Calculated properties

rev-vdW-DF2 run on halfway point between AbBcBbA BcCaCcB and AbBcBbA CaAbAaC stacking in a parallel bilayer of MoSi2N4, under a vertical pressure of 1 GPa, sites lettered from the bottom, anions in capitals (remark: not checked against measurements) finished: energy (enthalpy) relative to AbBcBbA BcCaCcB stacking = 14.98 meV per unit cell, interlayer spacing between the facing atomic planes = 2.977 Å
r²SCAN+rVV10 run on a parallel bilayer of WSi2N4 with its upper layer shifted 1/6 of the cell's long diagonal from AbBcBbA AbBcBbA stacking, under a vertical pressure of 2 GPa, sites lettered from the bottom, anions in capitals, AbBcBbA BcCaCcB is at 1/3 (remark: not checked against measurements) finished: energy (enthalpy) relative to AbBcBbA BcCaCcB stacking = 60.16 meV per unit cell, interlayer spacing between the facing atomic planes = 3.070 Å, electrostatic potential step (vacuum above minus below) = 43.1 mV